r²SCAN+U run on SrVSi2O6 (C2/c, #15), temp. 600 K finished: median free path (heat carriers) = 9.2 nm, median speed (heat carriers) = 3.2 km/s, median lifetime (heat carriers) = 3.0 ps
r²SCAN run on RhSn2 (I4/mcm, #140), temp. 600 K finished: median free path (heat carriers) = 6.0 nm, median speed (heat carriers) = 2.3 km/s, median lifetime (heat carriers) = 2.4 ps